At the r2SCAN+rVV10 level, CsAu9Ga16 [P4/mmm] shows a maximum directional plasma frequency ωp,max of 5.93 eV and a ħω_p,max − ħω_p,min of 4.03 eV.
At the r2SCAN+rVV10 level, cubic In2IrLi [Fm-3m] shows a maximum directional plasma frequency ωp,max of 7.18 eV.
At the r2SCAN+rVV10 level, orthorhombic Bi5Te7Y6 [C222] shows a maximum directional plasma frequency ωp,max of 5.77 eV and a ħω_p,max − ħω_p,min of 5.00 eV.
According to r2SCAN+D4, tetragonal HfSe [P4/nmm] has a maximum directional plasma frequency ωp,max of 3.28 eV, a product of bulk resistivity and electron mean free path of 25.0 10⁻¹⁶ Ω m², a resistivity–mean free path product along the most favorable axis of 21.0 10⁻¹⁶ Ω m² and a ρλ along the worst axis of 40.5 10⁻¹⁶ Ω m².
According to r2SCAN+rVV10, hexagonal AuGaMg [P-62m] has a maximum directional plasma frequency ωp,max of 6.45 eV and a ħω_p,max − ħω_p,min of 0.83 eV.
At the r2SCAN+D4 level, tetragonal BiHf [P4/nmm] shows a maximum directional plasma frequency ωp,max of 4.87 eV, a product of bulk resistivity and electron mean free path of 15.7 10⁻¹⁶ Ω m², a resistivity–mean free path product along the most favorable axis of 13.0 10⁻¹⁶ Ω m² and a ρλ along the worst axis of 26.7 10⁻¹⁶ Ω m².
At the r2SCAN+rVV10 level, trigonal F3Nb2O3 [P-3m1] shows a maximum directional plasma frequency ωp,max of 2.27 eV.
According to r2SCAN+rVV10, orthorhombic Au2Zn3 [Cmcm] has a maximum directional plasma frequency ωp,max of 8.70 eV.
According to r2SCAN+rVV10, monoclinic F4Nb3O5 [C2/m] has a maximum directional plasma frequency ωp,max of 3.35 eV.
At the r2SCAN+rVV10 level, hexagonal RhSnTh [P-62m] shows a maximum directional plasma frequency ωp,max of 2.93 eV and a ħω_p,max − ħω_p,min of 1.28 eV.
At the r2SCAN+rVV10 level, trigonal BHgS [P-3m1] shows a maximum directional plasma frequency ωp,max of 4.17 eV.
At the r2SCAN+D4 level, tetragonal HfTe [P4/nmm] shows a maximum directional plasma frequency ωp,max of 2.78 eV, a product of bulk resistivity and electron mean free path of 27.5 10⁻¹⁶ Ω m², a resistivity–mean free path product along the most favorable axis of 23.4 10⁻¹⁶ Ω m² and a ρλ along the worst axis of 41.9 10⁻¹⁶ Ω m².
At the r2SCAN+D4 level, HfCl [P4/nmm] shows a maximum directional plasma frequency ωp,max of 4.15 eV, a product of bulk resistivity and electron mean free path of 17.5 10⁻¹⁶ Ω m², a resistivity–mean free path product along the most favorable axis of 11.9 10⁻¹⁶ Ω m² and a ρλ along the worst axis of 342.4 10⁻¹⁶ Ω m².
According to r2SCAN+rVV10, tetragonal In2PbTl [P4/mmm] has a maximum directional plasma frequency ωp,max of 8.58 eV.